We ran r²SCAN on Ti3Ta3Ge4 (Amm2) and found that its ΔHf is -0.60 eV atom⁻¹. We ran HSE06 on Al2VO5 (Cmcm) (remark: doubtful: it includes the strain energy of another functional's geometry) and found that its ΔHf is -2.92 eV atom⁻¹. When ZrTi2MoGe8 (C222) is calculated with PBEsol, the ΔHf is -0.47 eV atom⁻¹. When ScMoCr4 (F-43m) is calculated with LDA, the ΔHf is 0.03 eV atom⁻¹. We ran MACE-MPA-0+D3(BJ) (machine-learned potential) on Ag2Se3STa2O14 (Pm) and found that its ΔHf is -1.57 eV atom⁻¹. We ran PBEsol on MgScPd4Sn2 (R-3m) and found that its ΔHf is -0.80 eV atom⁻¹. When YIrSi3 (I4mm) is calculated with BLYP (remark: doubtful: it includes the strain energy of another functional's geometry), the ΔHf is -0.59 eV atom⁻¹. When Hg2MgO3 (Cmc21) is calculated with PBEsol, the ΔHf is -1.06 eV atom⁻¹. When Sc2Rh4Zn2B (I4/mmm) is calculated with MACE-MPA-0 (machine-learned potential), the ΔHf is -0.73 eV atom⁻¹. When La2Cr4Si3GeC2 (I4mm) is calculated with r²SCAN (remark: doubtful: it includes the strain energy of another functional's geometry), the ΔHf is -0.39 eV atom⁻¹. When GaAlSb2 (C222) is calculated with r²SCAN, the ΔHf is 0.08 eV atom⁻¹. We ran PBEsol on In5AsP3Sb (P1) and found that its ΔHf is -0.18 eV atom⁻¹. We ran HSE06 on MgSc2Se (R-3m) (remark: doubtful: it includes the strain energy of another functional's geometry) and found that its ΔHf is -0.85 eV atom⁻¹. We ran r²SCAN on InGa2BNP3 (P1) and found that its ΔHf is -0.27 eV atom⁻¹. We ran SevenNet-l3i5 (machine-learned potential) on Ti3Ni5 (P4/mmm) and found that its ΔHf is -0.48 eV atom⁻¹. We ran WC on Mg2Zn4Se4TeS (Cm) and found that its ΔHf is -0.79 eV atom⁻¹. When a two-dimensional structure of BiIn3Te6 (P21/m) (1 layer thick) is calculated with HSE06+D3(BJ) (remark: doubtful: it includes the strain energy of another functional's geometry), the ΔHf is -0.16 eV atom⁻¹. When Sc2SSe2 (Immm) is calculated with r2SCAN+rVV10, the ΔHf is -2.06 eV atom⁻¹. We ran vdW-DF2 on Ag4SiCO6 (Pm) and found that its ΔHf is -1.24 eV atom⁻¹. We ran rSCAN on Pt4Al3In3 (Cm) (remark: doubtful: it includes the strain energy of another functional's geometry) and found that its ΔHf is -0.79 eV atom⁻¹. We ran PBEsol on Cu2P (Fm-3m) and found that its ΔHf is -0.11 eV atom⁻¹. We ran SCAN+rVV10 on Mg2STe (I-42d) and found that its ΔHf is -1.30 eV atom⁻¹. We ran r2SCAN+rVV10 on Mn2Ga2Se5 (P-3m1) (remark: not the ground state) and found that its ΔHf is -0.79 eV atom⁻¹. When Ca4AgAuCu8As6 (I-42m) is calculated with r²SCAN, the ΔHf is -0.54 eV atom⁻¹. When Ti6Sn2O (P-3m1) is calculated with SevenNet-l3i5 (machine-learned potential), the ΔHf is -0.94 eV atom⁻¹. When NaAgGa2Te4 (I-42m) is calculated with r²SCAN, the ΔHf is -0.47 eV atom⁻¹. When K2H2SSe (P-1) is calculated with MS-B86bl, the ΔHf is -0.74 eV atom⁻¹. We ran r2SCAN+rVV10 on ScZrCoGe2 (C2/m) and found that its ΔHf is -0.79 eV atom⁻¹. We ran optB88-vdW on Bi3SbGa2Te9 (Cm) (remark: doubtful: it includes the strain energy of another functional's geometry) and found that its ΔHf is -0.17 eV atom⁻¹. When TaCoCuAl (P4mm) is calculated with LDA (remark: doubtful: it includes the strain energy of another functional's geometry), the ΔHf is -0.29 eV atom⁻¹. We ran r2SCAN+rVV10 on Pd2TeSeO6 (Cm) and found that its ΔHf is -0.75 eV atom⁻¹. We ran PET-MAD-S 1.6 (machine-learned potential) on CsSnSb (C2/m) and found that its ΔHf is -0.47 eV atom⁻¹.